Calculated properties

Cu2MoBr6, atomically thin sheet / PBEsol / work function φ 5.54 eV